| Formula | Symmetry | Functional | First-step O2 uptake by mass [%] |
|---|---|---|---|
| LiCuIn2Te4 | Pc | r2SCAN+rVV10 | 3.9 |